First-principles data

[r2SCAN meta-GGA] Sc4Al3Ge in Pmm2: lightness (L*) = 72, colour parameter a* = 2, color parameter b* = 1, CIELAB chroma C* = 2
[r2SCAN meta-GGA] La3CoIn in Pm-3m: lightness (L*) = 77, colour parameter a* = -2, color parameter b* = 2, CIELAB chroma C* = 3
[r2SCAN meta-GGA] Y2Ga7 in #164: lightness (L*) = 85, colour parameter a* = -1, color parameter b* = 2, CIELAB chroma C* = 2
[r2SCAN meta-GGA] MnNi5Al4 in #123: lightness (L*) = 70, colour parameter a* = 3, color parameter b* = 0.00, CIELAB chroma C* = 3
[r2SCAN meta-GGA] V2Ir9Cu in P4/mmm: lightness (L*) = 88, colour parameter a* = 0.00, color parameter b* = 0.00, CIELAB chroma C* = 0.00
[r2SCAN meta-GGA] Zr6Cu7Zn16 in #225: lightness (L*) = 80, colour parameter a* = -3, color parameter b* = 7, CIELAB chroma C* = 7
[r2SCAN+rVV10] Ca3GaP in #62: lightness (L*) = 69, colour parameter a* = 6, color parameter b* = 11, CIELAB chroma C* = 13
[r2SCAN meta-GGA] TaNi6Zn in #187: lightness (L*) = 82, colour parameter a* = 2, color parameter b* = 2, CIELAB chroma C* = 3